Calculated properties

Compound; Symmetry; System; Theory; H-Zr bond distance at the defect in the 80-site cell with one k-point [Å]; net μ_spin [Bohr magnetons]
cubic Sc2O3; Ia-3; Zr on Sc's site next to interstitial H, charge 0, C1 symmetry; r2SCAN; 2.015; 0